First-principles data

GeSi3 (space group P-4m2), +2.4% uniaxial strain along [100] / hybrid DFT (HSE06) / calculated direct band gap 0.904 eV
TiWCoCu (space group Pmmm, No. 47) / HSEsol / cell volume per atom 13 Å3/atom
Cu2GeSTe2 (space group Imm2), +3% uniaxial strain along [001] / DFT (PBEsol) / cell volume per atom 23 Å3/atom
TiRuTe (space group F-43m, No. 216), in the unit cell of TiFeTe / DFT (r2SCAN) / ε(0) 25
Be3Hg2Se3Te2 (space group Cm, No. 8) / PET-OMat-S (machine-learned potential) / formation energy per atom -0.4 eV atom⁻¹
AgIn2SbTe2 (space group I-4m2, No. 119) / PET-OMAD-S (machine-learned potential) / compression modulus 39 GPa
RbCsMgBr4 (space group I4mm, No. 107) / r2SCAN+D3(BJ) (remark: doubtful) / hole effective mass mh* harmonically averaged over directions 2.349 mₑ
CdZn5Se2Te4 (space group P3m1) / Stillinger-Weber (force field) / cell volume per atom 27 Å3/atom
Cu2ZnSnS4 (space group I-4), -3% uniaxial strain along [001] / DFT (r2SCAN) / strain energy per atom 2.920 meV atom⁻¹ / uniaxial stress (tension positive) -1.527 GPa
BaCu2GeSe4 (space group I222), +1.5% biaxial strain in the (001) plane, other dimensions held / DFT (PBEsol) (remark: without LO-TO splitting) / highest optical phonon frequency at Γ 274 cm-1
CoIrSb2Te2 (space group P2_1, No. 4) / hybrid DFT (HSE06) / highest Gamma-point phonon wavenumber of the calculated cell 259.0 cm-1 / ΔH_mix relative to IrSbTe (P213) and CoSbTe (P213) 8.462 meV atom⁻¹
In4Ge2TeS (space group I-4, No. 82) / GW (G₀W₀@HSE06) / calculated band-gap energy 0.5 eV